bismuth(III) arsenate (BiAsO4) in P21/c, no. 14 by r2SCAN+rVV10 → energy of formation -1.49 eV/atom; vs experiment: BiAsO4 (phase not stated): formation enthalpy = -795.21 kJ/mol (298.15 K)
Ta2BC in Cmcm, no. 63 by r²SCAN → energy of formation -0.73 eV/atom
chalcopyrite magnesium germanium phosphide by r2SCAN+rVV10 → energy of formation -0.39 eV/atom
BaCu2O4 in P4/mnc by HSE06 → energy of formation -1.18 eV/atom
Ti2BeB3 in Imma, no. 74 by r²SCAN → energy of formation -0.88 eV/atom
Fe3RuS8 in P2/m, no. 10 by r2SCAN+rVV10 → energy of formation -0.59 eV/atom
Ti2AsS in P-6m2, no. 187 by r²SCAN → energy of formation -1.24 eV/atom
CdZnMo3O8 in P63mc, no. 186 by r2SCAN+U → energy of formation -1.79 eV/atom
TiPt5Cd2 in P4/mmm by r²SCAN → energy of formation -0.65 eV/atom
CdGaAsS in R3m, no. 160 by HSE06 → energy of formation -0.60 eV/atom
Fe5Co4Al in P4/m by r²SCAN → energy of formation -0.24 eV/atom
MgTe in Fm-3m by HSE06 → energy of formation -0.97 eV/atom; vs experiment: MgTe (phase not stated): formation enthalpy = -50 kcal/mol (298 K)